crystal  symmetry  system  method  remark  E_f [eV/atom]  lab value
InAl4P3N2  R3m  -  AM05  doubtful: it includes the strain energy of another functional's geometry  -0.40  -
perovskite LiNiH3  -  -  hybrid DFT (HSE06)  -  -0.28  -
MAX-phase V2GaC  -  -  DFT (PBEsol)  -  -0.60  -
ordered In0.75Ga0.25As0.75Sb0.25  R3m, no. 160  -  DFT (r2SCAN)  -  -0.35  -
TiW2  Cmme  -  PET-OMat-S (machine-learned potential)  -  0.00  -
La4AlPt3Ge4  C2, no. 5  -  BEEF-vdW  -  -0.97  -
LuAuF6  R-3  -  hybrid DFT (HSE06)  -  -2.32  -
ZrScRu2Co4C2  I4/mmm  -  DFT-LDA  doubtful: it includes the strain energy of another functional's geometry  -0.35  -
CsRbCd2As2  P4mm  -  DFT (PBEsol)  -  -0.41  -
Ga7AlAs7Bi  R3m, no. 160  -  r2SCAN+D3(BJ)  -  -0.38  -
PbGe7  I-42m  -  DFT (r2SCAN)  -  0.09  -
FeCo3Ni2Zn2N2  Fmmm, no. 69  -  r2SCAN+rVV10  -  -0.13  -
AlNbO4 (aluminum orthoniobate)  I-4m2, no. 119  initialized in the I-4m2 phase  DFT (r2SCAN)  -  -3.00  -
CaZrIr2  P4/mmm, no. 123  -  hybrid DFT (HSE06)  doubtful: it includes the strain energy of another functional's geometry  -0.72  -
Rh2CuGa  Fm-3m, no. 225  -  vdW-DF-cx  doubtful: it includes the strain energy of another functional's geometry  -0.35  -
Tl3InP2Sb2  C2, no. 5  -  DFT (PBEsol)  -  0.13  -
Sc2InY2N5  I4mm  -  DFT (r2SCAN)  -  -1.58  -
SrCuIn2Ge  I4mm  -  DFT (r2SCAN)  -  -0.42  -
Sc3Cu2Sn3  P-62m, no. 189  -  DFT (r2SCAN)  -  -0.50  -
CaPb4Se4S  I4/m, no. 87  -  DFT (r2SCAN)  -  -1.01  -
B2 PtAl  Pm-3m, no. 221  -  DFT (r2SCAN)  -  -0.99  PtAl (P213): formation enthalpy -47.95 kcal/mol, or -1.04 eV/atom (298 K)
Ba3Au2Zn2As4  P-3m1, no. 164  -  MACE-MPA-0 (machine-learned potential)  -  -0.79  -
ordered Cs0.25K0.25Rb0.5MgBi  I4mm, no. 107  -  DFT (r2SCAN)  -  -0.62  -
Sr2Bi2O7  Imma, no. 74  -  DFT-LDA  doubtful: it includes the strain energy of another functional's geometry  -2.07  -
Ca6NiPd2In3  Cmmm  -  DFT (r2SCAN)  -  -0.46  -
Na3VS2Se2  Cmm2, no. 35  -  vdW-DF2  -  -1.11  -
LiNbIrIn  F-43m  -  RPA@r2SCAN  -  -0.48  -
ordered Cd0.25Hg0.25Zn0.5Se  Amm2, no. 38  -  DFT (PBEsol)  -  -0.51  -
ordered ZnSn0.5Si0.5As2  I-4, no. 82  -  PET-MAD-S 1.6+D3(BJ) (machine-learned potential)  -  -0.26  -
SrRhCl6  R-3m, no. 166  -  AM05  doubtful: it includes the strain energy of another functional's geometry  -1.12  -
Mg4PdAu3Al2  C2, no. 5  -  optB86b-vdW  doubtful: it includes the strain energy of another functional's geometry  -0.52  -
SnPb4Se2Te3  R3m, no. 160  -  hybrid DFT (HSE06)  -  -0.48  -